Calculated properties

Compound  System  Functional  Remark  Result
amorphous ternary oxide containing indium and zinc in a mole ratio of 1 to 2  Zn atom (bonded to 5 O at 1.91 to 2.40 Å), pristine structure from quench run 3  LAK on r²SCAN geometries  such values missed their lab check; a learned potential made the glass  ⁶⁷Zn NQCC (C_Q) -19.5 MHz
amorphous ternary oxide containing indium and zinc in a mole ratio of 1 to 5  Zn atom (bonded to 4 O at 1.97 to 2.06 Å), pristine structure from quench run 6  LAK on r²SCAN geometries  such values missed their lab check; a learned potential made the glass  ⁶⁷Zn NQCC (C_Q) 21.2 MHz
amorphous ternary oxide containing indium and zinc in a mole ratio of 1 to 3  Zn atom (neighbours O at 1.92, 1.93, 1.98 and 2.08 Å; nearest metal In at 2.90 Å; 2.21 Å from the defect) at an O vacancy (charge +2; the missing O was bonded to 1 In and 2 Zn; nearest metals Zn at 2.2 Å, In at 2.2 Å, Zn at 2.2 Å, Zn at 2.5 Å and Zn at 2.8 Å)  HSE06 on r²SCAN geometries  such values missed their lab check; a learned potential made the glass  ⁶⁷Zn NQCC (C_Q) 25.2 MHz; quadrupole asymmetry parameter η 0.36
amorphous Ga-Zn oxide (Ga:Zn = 1:2)  Zn atom (bonded to 4 O; to 5 O without the defect; 2.42 Å from the defect) at an O vacancy holding two H (charge 0; as two H on metals; the missing O was bonded to 1 Ga and 3 Zn; nearest metals Ga at 1.7 Å, Zn at 2.2 Å, Zn at 2.4 Å, Zn at 2.5 Å and Zn at 3.3 Å)  HSE06 on r²SCAN geometries  such values missed their lab check; a learned potential made the glass; includes a lasting rearrangement of the glass  ⁶⁷Zn NQCC (C_Q) 23.6 MHz